Calculated properties

Within RPBE//rev-vdW-DF2, the reaction Al(CH3)3* → Al(CH3)2* + CH3* on Al-terminated RuAl(100) precovered with 2.5 Me-amd per nm² (1.61 nm² cell, Me-amd: N,N'-dimethylacetamidinate) (remark: this method puts whole depositions too far uphill) is found to have an energy change of the surface reaction, each species adsorbed on its own of 0.05 eV. the dissociation of adsorbed Si3H8 into adsorbed SiH3SiH2SiH2 and H on the Si-terminated C54-TiSi2(111) surface precovered with 3.7 N(CH3)2/nm² (surface cell area 1.36 nm²) was studied in RPBE//rev-vdW-DF2 (remark: not checked against measurements; an adsorbed state may be short-lived; it may split as it lands; the layer rearranges into a higher form than its reference, and a lower one may exist), where its energy change of the surface reaction, each species adsorbed on its own equals 0.64 eV.